Simulation summary

tetragonal CsRbCd2P2 (No. 99), (001) plane strained biaxially by +1.6% by mTASK => computed electronic band gap 1.20 eV
orthorhombic BaAg2SiSe2S2 (No. 42) by AM05 => computed electronic band gap 0.56 eV
tetragonal ZnAl2SnSb4 (No. 121) by DFT-HSE06 => computed electronic band gap 0.97 eV
tetragonal SrRhGa (No. 129), (001) plane strained biaxially by +0.75% by HISS => computed electronic band gap 0.00 eV
rhombohedral LuCoH6 (No. 166) by DFT-HSE06 => computed electronic band gap 2.16 eV
monoclinic Al3InS4Se2 (No. 8) by RS-DDH => computed electronic band gap 3.77 eV
CuGa2S3Br (Cm) by DD-PBE0 => computed electronic band gap 2.27 eV
rhombohedral Li6As2O6SeS (No. 146) by HISS+SOC => computed electronic band gap 3.94 eV